{"formula": "interstitial F atom just below the stepped (211) surface of iridium", "case": "adsorbate density 9.6 F nm⁻² (7/cell), lowest-energy subsurface position of the weakest-bound atom for depths down to 2.15 Å, remaining adsorbates on the surface", "xc": "rev-vdW-DF2", "remark": "metastable, as a structure with a displaced host atom lies over 1 eV lower", "frozen-host frequency of the lowest-lying of the three vibrational modes of the fluorine atom [1/cm]": 343, "median of the three fluorine vibration frequencies in the rigid-lattice approximation [1/cm]": 418, "frozen-host frequency of the hardest of the three vibrational modes of the fluorine atom [1/cm]": 447}